{"formula": "pristine (010) facet of Pnma NiSi (smallest lattice constant b)", "case": "surface Ni atom (bonded to 4 Si, and to Br and Ti of the adsorbate; 0.3 Å above the adsorbate-free surface's top heavy atom; one of 2 alike) beside reacted TiBr4 (split into Br3Ti (on Ni and Si) and Br (on Si)), at a coverage of 0.89/nm²", "xc": "r²SCAN ΔSCF on r²SCAN+rVV10 geometries", "remark": "its lab check passed, but had no case like this; the thin slab distorts; the surface is metastable, as it has a lower form; its calibration, in a metal, may not carry over; other products may be lower", "EB(Ni 2p3/2) (EF = 0, calibrated to one experimental line) [eV]": 852.79}